Computed values

thermal ALD of MoSi2 on Mo/Si-terminated tetragonal MoSi2(110) from Mo(C6H6)2, then SiHCl3, then H2, doses: 10 Pa for 2 s then 100 Pa for 10 s then 100 Pa for 10 s, with 5 s purges by a mean-field microkinetic model on rev-vdW-DF2 (worse than guessing on published processes) (remark: this model missed its lab check; the model has no sink for the precursor's carbon, so any that stays limits growth; some by-products' volatility is assumed; self-limited growth) -> net Mo growth per cycle (200 °C) 0.83 atoms/nm², net Si growth per cycle (200 °C) 1.6 atoms/nm²
thermally activated (plasma-free) ALD of Mo5Si3 on Mo5Si3(110) with Si termination, half-cycles in the order MoCl4, SiH2Cl2, doses: 10 Pa for 2 s then 100 Pa for 10 s, with 5 s purges by a mean-field microkinetic model on rev-vdW-DF2 (worse than guessing on published processes) (remark: this model missed its lab check; some by-products' volatility is assumed; no growth of Mo5Si3; that may be false, as this functional puts deposition too far uphill) -> net Mo growth per cycle (100 °C) 0.00 atoms/nm², net Si growth per cycle (100 °C) 0.00 atoms/nm², net Mo growth per cycle (200 °C) 0.00 atoms/nm², net Si growth per cycle (200 °C) 0.00 atoms/nm²
thermal ALD of Mo2N on Mo/N-terminated β-Mo2N(001) from MoI4, then (CH3)2NNH2, doses: 10 Pa for 2 s then 100 Pa for 10 s, with 5 s purges by a mean-field microkinetic model on rev-vdW-DF2 (worse than guessing on published processes) (remark: this model missed its lab check; the model lacks some of a nitride's states, so a lack of growth may be false; growth from the precursor alone may be false; saturation is unsure, as dense layers rebuild the surface; no growth of Mo2N, with solid MoI2 favoured; that may be false, as this functional puts deposition too far uphill) -> net Mo growth per cycle (100 °C) 0.00 atoms/nm², net N growth per cycle (100 °C) 0.00 atoms/nm²